Calculated properties

Crystal	Symmetry	System	Method	Remark	Result
Al5FeHf	#123	(110)-plane biaxial strain: -1.2%	MACE-MPA-0 (machine-learned potential)	-	energy relative to the unstrained cell 4.129 meV/atom; mean in-plane stress, positive in tension -3.543 GPa
wurtzite BeO	P63mc	+1.8% shear strain between [11-20] and [1-100]	r2SCAN	-	energy relative to the unstrained cell 1.154 meV/atom; shear stress 2.984 GPa
layered CrLiO2	-	uniaxial [0001] strain of -1.6%	rigid-ion Morse (force field)	not the ground state	energy relative to the unstrained cell 1.192 meV/atom; uniaxial stress, positive in tension -2.708 GPa
Pt2ZrSe6	#12	(001) plane strained biaxially by +2.4%, remaining dimensions unchanged	rev-vdW-DF2	-	energy relative to the unstrained cell 7.991 meV/atom; mean in-plane stress, positive in tension 2.298 GPa
C40 CrSi2	#180	(0001)-plane biaxial strain: +0.75%	WC	-	energy relative to the unstrained cell 1.635 meV/atom; mean in-plane stress, positive in tension 3.135 GPa
Ag3Cu3Ti2	#25	(001) plane strained biaxially by +2.4%, remaining dimensions unchanged	MACE-MPA-0 (machine-learned potential)	-	energy relative to the unstrained cell 13.12 meV/atom; mean in-plane stress, positive in tension 5.304 GPa
Mg3Hg2S4Se	#160	[11-20], [0001] shear strain component = +3%	PET-OMAD-S (machine-learned potential)	-	energy relative to the unstrained cell 0.854 meV/atom; shear stress 0.386 GPa
Cu5AgRu2	#156	uniaxial [0001] strain of +3%	PET-OMat-S (machine-learned potential)	-	energy relative to the unstrained cell 7.210 meV/atom; uniaxial stress, positive in tension 5.753 GPa